Computed values

monoclinic Co2 Ni1 Rh1 Ru1 [Cm, No. 8] was studied in r2SCAN+rVV10 (remark: doubtful: it includes the strain energy of another functional's geometry), where its mixing energy relative to RuRhCo3 and RuRhNi3 in the Cm structure equals 1.299 meV per atom.